Calculated properties

Task: estimate the HSE06 hybrid DFT result for K2AgAuCl5F (Fmm2).
Answer: formation energy -1.2 eV per atom

Task: estimate the DFT (PBEsol) result for VCo7 (P-6m2) (remark: doubtful).
Answer: formation energy -0.1 eV per atom

In the lab, GeO2 (phase not stated) shows a formation enthalpy of -536.8 kJ/mol (298 K).
Q: What does DFT (PBEsol) give for GeO2 (I41/amd) (remark: doubtful: two programs disagree under PBEsol)?
A: The formation energy is -1.7 eV per atom.

Q: What does DFT (PBEsol) give for Mg2ZnAl (P4mm)?
A: The formation energy is 0.0 eV per atom.

Task: estimate the SevenNet-l3i5+D3(BJ) (machine-learned potential) result for As2SO2 (P1) (P1 ordering, 56% unlike pairs).
Answer: formation energy -0.8 eV per atom

Q: What does rev-vdW-DF2 give for Hg2Ga2S3Se (R3m)?
A: The formation energy is -0.2 eV per atom.

Task: estimate the HSE06+D3(BJ) result for LiBiO2 (P21/m) (remark: doubtful: it includes the strain energy of another functional's geometry).
Answer: formation energy -1.5 eV per atom

Task: estimate the N12 result for PtTe2O6F2 (P-3) (remark: doubtful: it includes the strain energy of another functional's geometry).
Answer: formation energy -0.9 eV per atom

Q: What does r2SCAN meta-GGA give for V3SbRh12 (Im-3m)?
A: The formation energy is -0.4 eV per atom.

Q: What does r2SCAN meta-GGA give for W3Ge4 (I4/mmm)?
A: The formation energy is 0.1 eV per atom.

Q: What does SCAN give for Ti5MoRh4 (P4/mmm) (remark: doubtful: it includes the strain energy of another functional's geometry)?
A: The formation energy is -0.8 eV per atom.

Q: What does r2SCAN meta-GGA give for CaNi2AlIn (I-4m2)?
A: The formation energy is -0.3 eV per atom.

Q: What does MACE-MPA-0 (machine-learned potential) give for TlMgBiI6 (P312)?
A: The formation energy is -0.9 eV per atom.

Q: What does mBEEF give for inverse perovskite Ti3InN?
A: The formation energy is -0.9 eV per atom.

Task: estimate the TM result for FePb (P6/mmm) (remark: doubtful: it includes the strain energy of another functional's geometry).
Answer: formation energy 0.3 eV per atom

Task: estimate the HSE06 hybrid DFT result for Sn3ZrS3Se5 (P3m1) (remark: doubtful: it includes the strain energy of another functional's geometry).
Answer: formation energy -0.7 eV per atom